Calculated properties

- O vacancy with Mg in place of Hf beside it near the interface of monoclinic HfO2(001) on amorphous SiO2, 0.2 Å into the monoclinic HfO2 from interface 1: hybrid DFT (HSE06) (remark: one site in one model; the defect moves or rebonds away from this site) total spin moment in charge state +2 0.00 μB
- the aqueous half-reaction [WOF3(OH)(H2O)] + H⁺ + e⁻ ⇌ [WOF3(H2O)2]: r2SCAN-D4/SMD//B3LYP-D4 with 12 explicit outer waters (remark: the method's mean absolute error on like measurements is 0.30 V) standard-state reduction potential referenced to SHE -0.74 V
- NH2 on Cp-precovered Rh(211) (1.7 Cp/nm²), 1.78 nm² cell: r2SCAN+rVV10//rev-vdW-DF2 (remark: the same calculation in rev-vdW-DF2 missed its lab check on clean surfaces; the search may have missed a lower arrangement of the layer; the slab's lower magnetic state isn't used) ΔEf [NH3(g)/H2(g) reference] -0.99 eV
- Si2H6 on the bare In2O3(111) surface, bixbyite structure, coverage 0.56 per nm², intact: ωB97M-V//r2SCAN+rVV10 (remark: not checked against measurements; at best metastable, as a reacted form is lower in r2SCAN+rVV10) energy of adsorption, negative when adsorption is favorable -0.74 eV
- amorphous SiO2 with 4.1 F per nm², Cl atom (bonded to Zr; one of 4 alike) of intact adsorbed ZrCl4, coverage 0.69 per nm²: PBEsol ΔSCF on r2SCAN+rVV10 geometries (remark: not checked against measurements; one small patch, and a learned potential made the glass; the surface is metastable, as it has a lower form) Cl 2p3/2 binding energy minus that of Cl bonded to Zr in gaseous ZrCl4 -0.80 eV
- bare β-Ga2O3(010), C atom (in C4H10Ga; bonded to 2 H, C and Ga; C-C 1.53 Å, C-Ga 1.98 Å) of reacted GaEt3 (split into C4H10Ga (on O) and C2H5 (on Ga)), coverage 0.73 per nm²: r2SCAN+rVV10 (remark: the surface is metastable, as it has a lower form; other products may be lower) minimum bond distance r_min(C–H) 1.10 Å, C-H bond length (max) 1.11 Å, vertical position with respect to the top non-H surface atom prior to adsorption 1.8 Å
- TiAlN2 (I41/amd), Ir migration by the interstitial mechanism, an ordered alloy: optB86b-vdW on r2SCAN geometries (remark: not checked against measurements) diffusion barrier along [100] 2.04 eV, barrier to long-range 3D migration 2.19 eV, solution energy at the highest saddle point, relative to bulk Ir 11.20 eV
- SiO2 on polar GaN surfaces, Ga atom (bonded to 3 N at 1.91 to 1.93 Å and 1 Cl at 2.46 Å; bonded to the added Cl; 0.8 Å into the GaN from the interface at the Ga face (0001) of GaN) at a Ga dangling bond (backed by three N) with added Cl (charge 0; 0.1 Å into the amorphous SiO2 from the interface at the Ga face (0001) of GaN) in a stack: PBEsol ΔSCF on HSE06 geometries (remark: atoms' shifts narrowly missed their lab check; one small model of the interface) Ga 2p CLS vs. the mean BE in the defect-free GaN interior 0.58 eV, Ga 2p core-level shift in the initial-state approximation, relative to the average for atoms inside the GaN in the absence of the defect 0.46 eV, Ga 2p final-state shift vs. the average peak position in the interior of the pristine GaN 0.12 eV